DFT results

orthorhombic Sn2Au3Pd3 (Pmm2), -0.8% isotropic strain within the (001) plane by r²SCAN → cell length a 4.657 Å, unit-cell edge length b 5.910 Å, length of lattice vector c 5.042 Å, density ρ 13.73 g/cm3, mean nearest-neighbour (NN) spacing 2.835 Å, shortest bond length from Pd to its first coordination sphere 2.809 Å
Ga3Al3N5P (P3m1) by PBE → cell length a 3.266 Å, length of lattice vector c 16.19 Å, density ρ 4.342 g/cm3, mean nearest-neighbour (NN) spacing 1.975 Å, shortest bond length from P to its first coordination sphere 2.226 Å, longest P–neighbour distance in the first coordination sphere 2.389 Å
trigonal Sn2SbAuTe5 (P3m1) by PBE → cell length a 4.376 Å, length of lattice vector c 16.63 Å, density ρ 7.190 g/cm3, mean nearest-neighbour (NN) spacing 3.032 Å
tetragonal Co12WNbTa2 (I4/mmm), -0.8% isotropic strain within the (001) plane by PBEsol → cell length a 7.113 Å, length of lattice vector c 7.220 Å, density ρ 12.24 g/cm3, mean nearest-neighbour (NN) spacing 2.499 Å, shortest bond length from Ta to its first coordination sphere 2.515 Å, longest Ta–neighbour distance in the first coordination sphere 2.554 Å
hexagonal Zr2SrBaS6 (P-6m2), under 1 GPa by PBEsol → cell length a 6.662 Å, length of lattice vector c 6.093 Å, density ρ 4.253 g/cm3, mean nearest-neighbour (NN) spacing 2.690 Å, shortest bond length from S to its first coordination sphere 2.529 Å, longest S–neighbour distance in the first coordination sphere 2.529 Å
hexagonal AlB5N6 (P-6m2) by PBE+D3(BJ) → cell length a 2.648 Å, length of lattice vector c 19.45 Å, density ρ 2.321 g/cm3, mean nearest-neighbour (NN) spacing 1.529 Å, shortest bond length from B to its first coordination sphere 1.529 Å, longest B–neighbour distance in the first coordination sphere 1.529 Å
trigonal Al6PAs5 (P3m1) by PBEsol → cell length a 3.991 Å, length of lattice vector c 19.54 Å, density ρ 3.495 g/cm3, mean nearest-neighbour (NN) spacing 2.434 Å
VF2 (P42/mnm), -0.5% biaxial strain in the (001) plane by PBEsol → cell length a 4.709 Å, length of lattice vector c 3.263 Å, density ρ 4.082 g/cm3, mean nearest-neighbour (NN) spacing 2.049 Å, shortest bond length from V to its first coordination sphere 2.049 Å, longest V–neighbour distance in the first coordination sphere 2.074 Å [lab value: unstrained VF2 (P42/mnm): density 3.96 g/cm³ (293 K); unstrained VF2 (rutile, P42/mnm): a = 4.804, c = 3.237 Å]
La2Cr7Ni (I41md) by PBE → cell length a 5.682 Å, length of lattice vector c 20.49 Å
triclinic FeNiYO4 (P-1) by PBE+U → cell length a 3.487 Å, unit-cell edge length b 6.122 Å, length of lattice vector c 8.572 Å
orthorhombic ordered Sn0.5Ge0.5O2 (Pmmm) by PBE → cell length a 3.085 Å, unit-cell edge length b 6.595 Å, length of lattice vector c 6.642 Å, density ρ 6.274 g/cm3, mean nearest-neighbour (NN) spacing 1.976 Å
HfTi2VO8 (Cmmm) by LDA → cell length a 6.483 Å, unit-cell edge length b 6.504 Å, length of lattice vector c 5.932 Å, density ρ 6.017 g/cm3, mean nearest-neighbour (NN) spacing 1.927 Å, shortest bond length from V to its first coordination sphere 1.884 Å
rhombohedral NbTaLi2O6 (R-3), under 9 GPa by PBE → cell length a 5.102 Å, length of lattice vector c 13.66 Å, density ρ 6.208 g/cm3, mean nearest-neighbour (NN) spacing 1.938 Å, shortest bond length from Li to its first coordination sphere 1.928 Å, longest Li–neighbour distance in the first coordination sphere 1.928 Å
orthorhombic ordered Ta0.5Nb0.5P (Imm2) by LDA → cell length a 3.293 Å, unit-cell edge length b 3.307 Å, length of lattice vector c 11.26 Å, density ρ 9.094 g/cm3, mean nearest-neighbour (NN) spacing 2.506 Å
orthorhombic CrTiO4 (Pmn21) by PBEsol → cell length a 2.910 Å, unit-cell edge length b 9.230 Å, length of lattice vector c 4.777 Å, density ρ 4.240 g/cm3, mean nearest-neighbour (NN) spacing 1.880 Å, shortest bond length from O to its first coordination sphere 1.832 Å
orthorhombic Ir3Mn (Cmcm), -1% isotropic strain within the (001) plane by PBEsol → cell length a 5.326 Å, unit-cell edge length b 9.231 Å, length of lattice vector c 4.292 Å, density ρ 19.88 g/cm3, mean nearest-neighbour (NN) spacing 2.626 Å, shortest bond length from Ir to its first coordination sphere 2.625 Å